Calculations on Zr2Ir2Ga (Immm) with r2SCAN yield a zz component of the Ir electric-field-gradient tensor in its principal axis system of 25.0 ×10²¹ V/m² and a η of the EFG at Ir of 0.76.
With r2SCAN, we obtain for BiCdIrO6 (P-31c) a zz component of the Ir electric-field-gradient tensor in its principal axis system of 4.47 ×10²¹ V/m², a η of the EFG at Ir of 0.00, a magnitude of C_Q(Ir) of 88.1 MHz and a position of the highest-frequency peak in the iridium NQR spectrum of 44.1 MHz.
Calculations on Ag2Hg7P8I6 (C2/m) with r2SCAN+rVV10 shifted to the HSE06 gap yield a direct absorption coefficient at 589 nm of 8.2 per μm.
Calculations on Zr3AuO (Cmcm) with r2SCAN yield a zz component of the Au electric-field-gradient tensor in its principal axis system of 34.5 ×10²¹ V/m², a η of the EFG at Au of 0.35, a magnitude of C_Q(Au) of 456 MHz, a position of the highest-frequency peak in the gold NQR spectrum of 233 MHz and a η of the EFG at O of 0.09.
With r2SCAN with HSE06 band edges, we obtain for C on O's site in PbB4O7 (Pmn21) (site 4b at 0.22 0.87 0.32, in the growth that favours it most) (remark: further charges may be stable) a defect formation energy at the valence band maximum (q = +4) of -2.14 eV and a defect formation energy at the valence band maximum (q = +3) of 0.11 eV.
Calculations on Ba2Cu2AlF12 (P-1) with r2SCAN shifted to the HSE06 gap yield an ideal solar conversion efficiency of a 0.5 micron thick PV cell without phonon-assisted absorption of 6.5 %.
With r2SCAN+SOC, we obtain for V3FePd12 (P4/mmm) a m_L(Fe) with spins along the c direction of 0.062 Bohr magnetons and a Fe orbital moment for magnetization along the a axis of 0.058 Bohr magnetons.
Calculations on Ca3LaP2N (Immm) with HSE06+SOC yield a S (undoped, 900 K) of -94 uV/K.
Calculations on MgVO3 (P-1) with HSE06 yield a largest absolute integrated magnetization in any V atomic sphere of 0.75 Bohr magnetons.
With r2SCAN+SOC, we obtain for YCoSi (Pnma) a magnetic anisotropy constant K of 0.22 MJ/m³ and a magnetic anisotropy energy (MAE) of 0.069 meV per magnetic atom.
Calculations on La6Ru2Rh (C2/m) with r2SCAN yield a zz component of the Ru electric-field-gradient tensor in its principal axis system of -5.55 ×10²¹ V/m², a η of the EFG at Ru of 0.10, a magnitude of C_Q(Ru) of 61.7 MHz, a position of the highest-frequency peak in the ruthenium NQR spectrum of 18.5 MHz, a zz component of the Rh electric-field-gradient tensor in its principal axis system of -6.52 ×10²¹ V/m² and a η of the EFG at Rh of 0.12.
Calculations on MgIrSi (Pnma) with r2SCAN yield a magnitude of C_Q(Ir) of 168 MHz and a position of the highest-frequency peak in the iridium NQR spectrum of 85.7 MHz.
Calculations on conduction electrons in Y3AlC3 (Pmma) with HSE06+SOC yield a Seebeck coefficient at 900 K and a carrier concentration of 1e+21 cm⁻³ of 1 uV/K.
Calculations on a v(Sm)^{0} center in Tl9SmTe6 (I4/m) (Sm-rich chemical potentials) with r2SCAN+rVV10 (remark: ends as Tl on Sm's site beside a vacancy of Tl) yield a ΔE_f of 4.7 eV.
With r2SCAN+rVV10 with HSE06 band edges, we obtain for Se vacancy in Al2Se3 (Cc) (site 4a at 0.14 0.42 0.36) a transition level (0/2-) below E_c of 0.21 eV.
With r2SCAN with HSE06 band edges, we obtain for a W(i) center in α-La2W2O9 a transition level (6+/5+) above E_v of 2.16 eV, a transition level (6+/5+) below E_c of 2.33 eV, a triple donor level (3+/2+) above E_v of 3.13 eV, a triple donor level (3+/2+) below E_c of 1.36 eV, a double donor level (2+/+) above E_v of 3.65 eV and a double donor level (2+/+) below E_c of 0.84 eV.
Calculations on SrB5O7F3 (Cmc21) (at T = 300 K) with r2SCAN yield a 90% quantile of the κ_L-weighted phonon frequency distribution of 500 cm^-1.
With HSE06, we obtain for SnV2O6 (P-31m) a largest absolute integrated magnetization in any V atomic sphere of 0.77 Bohr magnetons.
With r2SCAN, we obtain for Ba6RhAu2O (P21/c) a zz component of the Au electric-field-gradient tensor in its principal axis system of 8.39 ×10²¹ V/m², a η of the EFG at Au of 0.63, a magnitude of C_Q(Au) of 111 MHz and a position of the highest-frequency peak in the gold NQR spectrum of 59.0 MHz.
Calculations on Ti6MnBi2 (P-62m) with r2SCAN+SOC yield a m_L(Mn) with spins along the c direction of 0.005 Bohr magnetons and a Mn orbital moment for magnetization along the b axis of 0.003 Bohr magnetons.
Calculations on YTeS (Immm) with r2SCAN+rVV10 yield a T_vis of a 10 nm film of 67 %.
Calculations on Sc5Co2PtIn2 (P4/mbm) with r2SCAN yield a mean spins by Hirshfeld partitioning (Co) of 0.69 μB.
With r2SCAN, we obtain for NaLi3U2S6 (C2/m) an energy separation between the spin-up and spin-down valence band maxima of 1.38 eV and an opposite-spin CBM relative to the overall CBM of 0.96 eV.
With GW (G₀W₀@r2SCAN), we obtain for Ba(O2)3 (C2/c) a calculated direct band gap of 1.61 eV, a calculated E_g (with SOC) of 1.57 eV, an abs(E_VBM↑ − E_VBM↓) of 0.88 eV, an abs(E_CBM↑ − E_CBM↓) of 4.24 eV, a quasi-particle pole strength at the valence band top of 0.53 and a quasiparticle weight at the conduction band minimum of 0.48.
With r2SCAN+U, we obtain for InW2O2F6 (Cm) a zz component of the In electric-field-gradient tensor in its principal axis system of -4.37 ×10²¹ V/m², a η of the EFG at In of 0.42, a magnitude of C_Q(In) of 81.5 MHz and a position of the highest-frequency peak in the indium NQR spectrum of 13.4 MHz.
With r2SCAN+SOC, we obtain for ZrOTe (P4/nmm) (remark: The undoped crystal's own electrons and holes change the coefficient by 10 μV/K or more up to 10¹⁸ per cm³ at 600 K and up to 10¹⁹ at 900 K, and the second set's often at heavier doping and lower temperature too. Those values hang on the gap, and on giving electrons and holes the same relaxation time. r2SCAN usually makes a gap too narrow. HSE06 gives these bands a gap of 1.04 eV) an undoped electrical conductivity over relaxation time at room temperature of 1.8e-05 ×10¹⁸ per Ω m s.
Calculations on C3H10HgI3N (P21/c) with r2SCAN+rVV10 yield a zz component of the Hg electric-field-gradient tensor in its principal axis system of -19.6 ×10²¹ V/m² and a η of the EFG at Hg of 0.95.
Calculations on CaAu4Ge2 (C2/m) with r2SCAN yield a magnitude of C_Q(Au) of 298 MHz and a position of the highest-frequency peak in the gold NQR spectrum of 150 MHz.
With r2SCAN+rVV10, we obtain for NiSb(10-10) [P63/mmc] on GeO2(10-10) [P3121] (remark: this method failed a lab check: work of separation) a separation work of 0.45 J/m^2.
With r2SCAN with HSE06 band edges, we obtain for Ba on Ge's site in diamond-cubic Ge (Fd-3m) (remark: further charges may be stable; this method failed its lab check on such levels) an acceptor level (0/-) above E_v of 0.25 eV, an acceptor level (0/-) below E_c of 0.51 eV, a double acceptor level (-/2-) above E_v of 0.39 eV and a double acceptor level (-/2-) below E_c of 0.37 eV.
Calculations on Eu4Ir (I41/amd) with r2SCAN yield a magnitude of C_Q(Ir) of 324 MHz and a position of the highest-frequency peak in the iridium NQR spectrum of 162 MHz.
Calculations on AlSiCN (P3m1) with r2SCAN (remark: signs depend on the cell's orientation) yield an electronic contribution to the Pockels coefficient r33 of -0.16 pm/V.